First-principles data

1. Si<sub>3</sub>N<sub>4</sub>/Al<sub>0.25</sub>Ga<sub>0.75</sub>N system (polar Al<sub>0.25</sub>Ga<sub>0.75</sub>N orientations), N dangling bond (backed by two Si and one Al) (charge -1; 1.1 Å into the amorphous Si3N4 from the interface at the metal face (0001) of Al0.25Ga0.75N; nearest its centre are N at 0.0 Å, Si at 1.7 Å and Si at 1.7 Å) in a stack: PBEsol on HSE06 geometries (remark: atoms' shifts narrowly missed their lab check; one small model of the interface) initial-state N 1s binding-energy shift caused by the defect (one atom 3.5 Å from the defect's centre, the lower in value of 2 sorts there) -0.51 eV, initial-state N 1s binding-energy shift caused by the defect (one atom 3.5 Å from the defect's centre, the higher in value of 2 sorts there) -0.37 eV